Computed values

Cu$_{2}$O(100) with 5.6×10¹⁴ cm⁻² bridging OH (copper native oxide model), reaction [C4H9O3P]H* + HfCl4 → [C4H9O3P]HfCl3* + HCl at a full inhibitor layer of butylphosphonic acid (bound by BuPO3H2 + OH* → PC4H10O3* + H2O; 5.6 per nm²), less one molecule per cell,, A = 1.43 nm², P = 10 Pa
functional: transition-state theory on optB88-vdW//r²SCAN+rVV10
remark: not checked against measurements; a chelated product may be lower; from a constrained structure, not a true saddle; the reference layer relaxed to a lower form; with estimated vibrations
log10 of the net rate per site in s⁻¹ at 150 °C, ignoring competing reactions: -11.4
log10 of the net rate per site in s⁻¹ at 250 °C, ignoring competing reactions: -9.2
log10 of the net rate per site in s⁻¹ at 350 °C, ignoring competing reactions: -7.7

a-Si$_{3}$N$_{4}$ with an areal density of 4.3 per nm² for NH$_{2}$ and 4.3 per nm² for NH, reaction Ru(tmm)(CO)3 → Ru(tmm)(CO)2* + CO (Ru(tmm)(CO)3 = tricarbonyl(trimethylenemethane)ruthenium) at a full inhibitor layer of benzotriazole (bound by benzotriazole + NH2* → C6H4N3* + NH3; 3.4 per nm²), less one molecule per cell,, A = 1.16 nm², P = 10 Pa
functional: transition-state theory on rev-vdW-DF2//r²SCAN+rVV10
remark: not checked against measurements; an unconfirmed saddle; its edge-sharing tetrahedra may be unusually reactive; one patch of a glass that a learned potential made; the slab has a lower form; with estimated vibrations
log10 of the net rate per site in s⁻¹ at 150 °C, ignoring competing reactions: -16.7
log10 of the net rate per site in s⁻¹ at 250 °C, ignoring competing reactions: -13.6
log10 of the net rate per site in s⁻¹ at 350 °C, ignoring competing reactions: -11.4

clean (0001) facet of Ru, reaction Ru(tmm)(CO)3 → Ru(tmm)(CO)2* + CO* (Ru(tmm)(CO)3 = tricarbonyl(trimethylenemethane)ruthenium) at a full inhibitor layer of methanesulfonic acid (bound by MeSO3H → CH3SO3* + ½ H2; 5.7 per nm²), less one molecule per cell,, A = 1.57 nm², P = 10 Pa
functional: transition-state theory on optB88-vdW//r²SCAN+rVV10
remark: not checked against measurements; a structure isn't fully relaxed; a surface atom is drawn up, over an unknown barrier; from a constrained structure, not a true saddle; the final products' energy is unknown; the inhibitors move aside, over an unknown barrier; with estimated vibrations
log10 of the net rate per site in s⁻¹ at 150 °C, ignoring competing reactions: -35.8
log10 of the net rate per site in s⁻¹ at 250 °C, ignoring competing reactions: -29.2
log10 of the net rate per site in s⁻¹ at 350 °C, ignoring competing reactions: -24.7

Cu(100), with half a layer of Cl in fourfold hollows (c(2×2)), reaction Cl* + H2 → H* + HCl, A = 1.01 nm², P = 10 Pa
functional: transition-state theory on r²SCAN+rVV10
remark: this method missed its lab check on barriers
log10 of the net rate per site in s⁻¹ at 150 °C, ignoring competing reactions: -13.0
log10 of the net rate per site in s⁻¹ at 250 °C, ignoring competing reactions: -10.1
log10 of the net rate per site in s⁻¹ at 350 °C, ignoring competing reactions: -8.1
log10 of the net rate per site in s⁻¹ at 450 °C, ignoring competing reactions: -6.6

amorphous SiO$_{2}$ with 4.1 OH per 100 Å² of surface, reaction O-[C5H13O2Si]* + Hf(NMe2)4 → O-Hf(NMe2)3* + [C5H13O2Si]NMe2 (Hf(NMe2)4 = tetrakis(dimethylamido)hafnium) at a full inhibitor layer of trimethoxy(propyl)silane (bound by Si(nPr)(OMe)3 + H* → SiC5H13O2* + CH4O; 2.8 per nm²), less one molecule per cell,, A = 1.45 nm², P = 10 Pa
functional: transition-state theory on optB88-vdW//r²SCAN+rVV10
remark: not checked against measurements; an unconfirmed saddle; one patch of a glass that a learned potential made; the slab has a lower form; with estimated vibrations
log10 of the net rate per site in s⁻¹ at 150 °C, ignoring competing reactions: -16.8
log10 of the net rate per site in s⁻¹ at 250 °C, ignoring competing reactions: -14.5
log10 of the net rate per site in s⁻¹ at 350 °C, ignoring competing reactions: -12.8

amorphous Al$_{2}$O$_{3}$ with 7.2 OH per 100 Å² of surface, reaction [C6H6N]* + Mo(MeCp)(CO)2(NO) → [C6H6N]Mo(MeCp)(CO)(NO)* + CO (Mo(MeCp)(CO)2(NO) = dicarbonyl(methylcyclopentadienyl)(nitrosyl)molybdenum) at a full inhibitor layer of aniline (bound by aniline + OH* → C6H6N* + H2O; 4.5 per nm²), less one molecule per cell,, A = 1.11 nm², P = 10 Pa
functional: transition-state theory on r²SCAN+rVV10
remark: not checked against measurements; an unconfirmed saddle; one patch of a glass that a learned potential made; the slab has a lower form; with estimated vibrations
log10 of the net rate per site in s⁻¹ at 150 °C, ignoring competing reactions: -21.3
log10 of the net rate per site in s⁻¹ at 250 °C, ignoring competing reactions: -17.8
log10 of the net rate per site in s⁻¹ at 350 °C, ignoring competing reactions: -15.3

amorphous HfO$_{2}$ with 6.7 OH per 100 Å² of surface, reaction O-H* + HfCp(NMe2)3 → O-Hf(C5H5)(NMe2)2* + HNMe2 (HfCp(NMe2)3 = (cyclopentadienyl)tris(dimethylamido)hafnium) at a full inhibitor layer of (dimethylamino)trimethylsilane (bound by SiMe3(NMe2) + H* → SiC3H9* + C2H7N; 2.5 per nm²), A = 1.19 nm², P = 10 Pa
functional: transition-state theory on HSE06-D3(BJ)//r²SCAN+rVV10
remark: not checked against measurements; a surface atom is drawn up, over an unknown barrier; an unconfirmed saddle; one patch of a glass that a learned potential made; other bonds change too; the separated products may be too high; with estimated vibrations
log10 of the net rate per site in s⁻¹ at 150 °C, ignoring competing reactions: -21.8
log10 of the net rate per site in s⁻¹ at 250 °C, ignoring competing reactions: -19.0
log10 of the net rate per site in s⁻¹ at 350 °C, ignoring competing reactions: -17.1

amorphous Ta$_{2}$O$_{5}$ with 4.7 OH per 100 Å² of surface, reaction O-H* + RuCpEt(CO)2 → O-RuEt(CO)2* + CpH (RuCpEt(CO)2 = dicarbonyl(cyclopentadienyl)(ethyl)ruthenium), A = 1.27 nm², P = 10 Pa
functional: transition-state theory on rev-vdW-DF2//r²SCAN+rVV10
remark: this method missed its lab check on sticking probabilities; one patch of a glass that a learned potential made; the slab has a lower form; with estimated vibrations
log10 of the net rate per site in s⁻¹ at 150 °C, ignoring competing reactions: -8.1
log10 of the net rate per site in s⁻¹ at 250 °C, ignoring competing reactions: -6.3
log10 of the net rate per site in s⁻¹ at 350 °C, ignoring competing reactions: -5.1
log10 of the net rate per site in s⁻¹ at 450 °C, ignoring competing reactions: -4.4

disordered RuO$_{2}$ layer on Ru(0001), with 3.8 OH per nm² (a model of ruthenium's native oxide), reaction Ru(EtCp)2 → C14H17Ru* + H* (by C-H scission, on the surface's metal atoms; Ru(EtCp)2 = bis(ethylcyclopentadienyl)ruthenium) at a full inhibitor layer of (dimethylamino)trimethylsilane (bound by SiMe3(NMe2) + H* → SiC3H9* + C2H7N; 2.5 per nm²), less one molecule per cell,, A = 1.57 nm², P = 10 Pa
functional: transition-state theory on optB88-vdW//r²SCAN+rVV10
remark: not checked against measurements; from a constrained structure, not a true saddle; its electronic state is in doubt; one patch of a glass that a learned potential made; other bonds change too; the product can fall back, so it assumes a further step that takes 1 s; with estimated vibrations
log10 of the net rate per site in s⁻¹ at 150 °C, ignoring competing reactions: -11.4
log10 of the net rate per site in s⁻¹ at 250 °C, ignoring competing reactions: -12.2
log10 of the net rate per site in s⁻¹ at 350 °C, ignoring competing reactions: -12.7

clean (0001) facet of Co, reaction BuPO3H2 → C4H10O3P* + H* (by C-H scission; BuPO3H2 = butylphosphonic acid), A = 1.47 nm², P = 10 Pa
functional: transition-state theory on r²SCAN+rVV10
remark: this method missed its lab check on sticking probabilities; assumes that the H is carried off; with estimated vibrations
log10 of the net rate per site in s⁻¹ at 150 °C, ignoring competing reactions: 0.2
log10 of the net rate per site in s⁻¹ at 250 °C, ignoring competing reactions: 2.6
log10 of the net rate per site in s⁻¹ at 350 °C, ignoring competing reactions: 3.2
log10 of the net rate per site in s⁻¹ at 450 °C, ignoring competing reactions: 2.6

TiN(111), with a full layer of O in the places of the next N, and H on one O in three, carrying the product of O-H* + RuO4 → O* and (RuO4·H)*, reaction RuO3(OH)* + H2 → RuHO2(OH)2*, A = 0.93 nm², P = 10 Pa
functional: transition-state theory on optB88-vdW//r²SCAN+rVV10
remark: not checked against measurements; a structure isn't fully relaxed; includes a rearrangement of the surface; the adsorbed molecule has a nearly broken bond; the product can fall back, so it assumes a further step that takes 1 s; the reference surface relaxed to a lower form
log10 of the net rate per site in s⁻¹ at 150 °C, ignoring competing reactions: -0.8
log10 of the net rate per site in s⁻¹ at 250 °C, ignoring competing reactions: -1.9
log10 of the net rate per site in s⁻¹ at 350 °C, ignoring competing reactions: -3.3
log10 of the net rate per site in s⁻¹ at 450 °C, ignoring competing reactions: -4.3

clean (110) facet of W, reaction Ru(EtCp)2 → C14H17Ru* + H* (by C-H scission; Ru(EtCp)2 = bis(ethylcyclopentadienyl)ruthenium) at a full inhibitor layer of pyridine (bound by pyridine → C5H4N* + ½ H2; 4.7 per nm²), A = 1.48 nm², P = 10 Pa
functional: transition-state theory on optB88-vdW//r²SCAN+rVV10
remark: not checked against measurements; assumes that the H is carried off; the inhibitors move aside, over an unknown barrier; with estimated vibrations
log10 of the net rate per site in s⁻¹ at 150 °C, ignoring competing reactions: -15.0
log10 of the net rate per site in s⁻¹ at 250 °C, ignoring competing reactions: -12.5
log10 of the net rate per site in s⁻¹ at 350 °C, ignoring competing reactions: -10.8